Computed values

Within r2SCAN, Ti3NiAl3Si2 (space group P-62m) is found to have an imaginary part of the interband dielectric function at 3 eV of 18 and an imaginary part of the interband dielectric function at 5 eV of 12.
The 237Np Mössbauer spectrum of K2NpO2Br4 (space group C2/m) was studied in r2SCAN, where its Np Mössbauer shift δ (w.r.t. NpAl2) equals -40 mm/s.
K3OsH7 (space group Fmm2) was studied in r2SCAN, where its cohesive energy E_c including the spin-orbit interaction equals 2.77 eV/atom.
Sr3Au4In2Ga2 (space group P-3m1) was studied in r2SCAN, where its perceptual lightness L* equals 81, its colour parameter a* equals 5, its b* value equals 2 and its CIELAB chroma C* equals 5.